Calculated properties

When a 2D slab of NbSnSe4 (biaxial in-plane strain ε = +3%) is calculated with r2SCAN, the calculated energy band gap is 0.00 eV.
We ran PBEsol+DMFT on Y2MnCo3 [R-3m, No. 166] and found that its maximum PM-phase persistent d-shell moment is 2.513 Bohr magnetons and its largest instantaneous d-shell moment m_inst is 2.983 Bohr magnetons.